crystal  symmetry  theory  mean distance from Fe to its 9 nearest neighbours [Å]
In4CoFe3Ti8  P1, #1  DFT (r2SCAN)  2.542